Computed values

At the HSE level, a (0001) slab of Fe2Ga3 (P-3m1, #164) (thickness t = 14.6 Å) shows a calculated band gap of 0.0 eV.

At the HSE level, Nb3MoAl2C2 (P3m1, #156) (remark: doubtful: it includes the strain energy of another functional's geometry) shows a formation energy of -0.6 eV per atom.

At the SG4 level, the v_Ag^{×} defect (next to 11 Ag and 1 Rh) in RhAg8 (I4/mmm, #139) (supercell size: 27 atoms, chemical potential limit: Rh-rich) (remark: doubtful: it includes the strain energy of another functional's geometry) shows a formation energy of 1.5 eV.

At the DFT-LDA level, a (001) slab of Sn2HgBi2 (P-1, #2) (thickness t = 11.5 Å) (remark: doubtful: it includes the strain energy of another functional's geometry) shows a surface energy of 0.6 J/m².

According to rev-vdW-DF2, NiTeBr (P-1, #2) has a calculated band gap of 0.0 eV.

According to HSE, a (100) slab of Rh3Sn4 (C2/m, #12) (thickness t = 18.8 Å) (remark: doubtful: it includes the strain energy of another functional's geometry) has a surface energy of 1.5 J/m².

According to PET-OMat-S (machine-learned potential), HgZn4S2Te3 (Cm, #8) (remark: without LO-TO splitting) has a highest zone-center phonon of 284 cm⁻¹.

According to r²SCAN+D3(BJ), the W_V^{×} defect (site 2 of 2) in TaWV2S8 (P3m1, #156) (36-site supercell) has a density of states within about 0.4 eV of the Fermi level of 0.336 states/eV per atom, a spin polarisation near the Fermi level of -25.86 %, a net spin moment of the cell of 4.475 μB and a largest spin moment on one atom of 0.980 μB.

At the r²SCAN level, a 2D sheet of GeSbTe (Pnna, #52) (1 ML) shows a hole mass (harmonic mean over directions) of 0.661 m_e.

According to r²SCAN+rVV10, Ta3V8Au (P3m1, #156) has a formation energy of -0.1 eV per atom.

At the HSE level, MgIn2Se2Te2 (C2, #5) shows a volume of 33 Å³ per atom.

According to r²SCAN, a (100) slab of CaZn2GaAl (Imm2, #44) (thickness t = 10.2 Å) has a surface energy of 1.1 J/m².

According to OFR2, BaIrPtS2O4 (C2) has a magnetic moment of 0.3 μB per atom.

At the r²SCAN level, the (11-20) surface of CdTiTeO6 (P312) (10.3 Å film) shows an ionization energy of 7.8 eV.

At the HISS level, a (100) slab of Ruddlesden-Popper strontium orthotitanate (thickness t = 3.9 Å) shows a calculated smallest direct gap of 4.771 eV.

At the HSE level, Zn2CdHgAs8 (C222) (remark: doubtful) shows a calculated band gap of 0.6 eV.